Calculated properties

inward diffusion of Cl at the Si-terminated tetragonal WSi2(112) surface, 1.2 Cl atoms/nm², from its most stable site on the surface to that 2.15 to 4.3 Å deep
functional: RPBE on rescaled rev-vdW-DF2 geometries
remark: not checked against measurements; the saddle leads to a state with a displaced host atom
overall barrier (without zero-point energy): 10.08 eV

outward diffusion of B at the Al-terminated Al3Ti(110) surface, 1.4 B atoms/nm², from its most stable site 2.15 to 5 Å deep to that up to 2.15 Å deep
functional: BEEF-vdW on rescaled rev-vdW-DF2 geometries
remark: not checked against measurements
overall barrier (without zero-point energy): 1.15 eV

F diffusion into the Rh(110) surface, fluorine at 1.6 atoms per nm², moving from its lowest energy minimum at depths up to 2.15 Å to its lowest at depths of 2.15 to 4.3 Å
functional: RPBE on rescaled rev-vdW-DF2 geometries
remark: not checked against measurements; a host atom moved far off its site
overall barrier (without zero-point energy): 1.24 eV

hydroxylated monoclinic HfO2(-111) with 2.3 terminal and 2.3 bridging OH/nm², reaction O-H* + Sn(NMe2)4 → O-Sn(NMe2)3* + HNMe2 (first ligand exchange), 1.31 nm² supercell
functional: ωB97M-V//r2SCAN+rVV10
remark: r2SCAN+rVV10 missed its lab check on barriers; the path ends above the lowest product, and the step's own rise may be far lower
overall barrier (largest rise from any state to a later one, desorption included): 0.65 eV

GaF3(01-12) + 1 GaF3 unit, ligand transfer F* + Hacac → acac* + HF, which hands acac to the added Ga atom (originally bonded to 6 F), 2.01 nm² supercell
functional: HSE06-D3(BJ)//r2SCAN+rVV10
remark: r2SCAN+rVV10 missed its lab check on barriers; a bond has opened before the start, over an unknown barrier; a higher saddle may lie on the way; the barrier may be largely the molecule's release from another site; the product has a lower form
overall barrier (largest rise from any state to a later one, desorption included): 1.38 eV

InAs(110) at zero adsorbate coverage, etch step (*As)2(*AsF)InF → the surface without it + InF(g) (InF leaving; once the site has reacted with 1 F2), 1.57 nm² supercell
functional: r2SCAN+rVV10
remark: not checked against measurements; a higher saddle may lie on the way; a spin crossing wasn't calculated; it's only for a move to another site; the saddle may be that of another motion
overall barrier (largest rise from any state to a later one, desorption included): 2.42 eV

ZnF2(110) + 1 ZnF2 unit, ligand transfer F* + AlCl(CH3)2 → Cl* + AlF(CH3)2, which hands Cl to the added Zn atom (originally bonded to 5 F), 1.65 nm² supercell
functional: HSE06-D3(BJ)//r2SCAN+rVV10
remark: r2SCAN+rVV10 missed its lab check on barriers; a higher saddle may lie on the way; the product has a lower form
overall barrier (largest rise from any state to a later one, desorption included): 2.07 eV

(110) surface of α-PdCl2, ligand transfer Cl* + Hacac → acac* + HCl, which hands acac to a top Pd atom (originally bonded to 4 Cl), 1.55 nm² supercell
functional: HSE06-D3(BJ)//r2SCAN+rVV10
remark: r2SCAN+rVV10 missed its lab check on barriers; a lower path may exist; the product has a lower form; the saddle may be that of another motion
overall barrier (largest rise from any state to a later one, desorption included): 2.89 eV